AgCs2SbBr6 double perovskite / HSE / theoretical least direct gap 2.67 eV / theoretical band gap with spin-orbit coupling 1.44 eV / theoretical least direct gap with spin-orbit coupling 2.61 eV [expt.: band gap 1.64 eV (double perovskite, indirect)]